Computed values

Compound, System, Method, Remark, ²⁹Si a_iso [MHz], Anisotropic ²⁹Si hyperfine constant b (A∥ = a + 2b) [MHz]
4H-SiC, "complex of Mg incorporated on the Si sublattice and Al incorporated on the Si sublattice (Mg_Si–Al_Si), 4H polytype, charge 0, spin 3/2, on the hexagonal site of Si and the quasi-cubic site of Si, about Cs symmetry, nucleus: Si with 4 C at 1.85 to 1.89 Å, 3.84 Å from the atom with the most spin, mean of 4 alike", r²SCAN on HSE06 geometries, the isotropic part lacks core polarization, 8.94, -0.40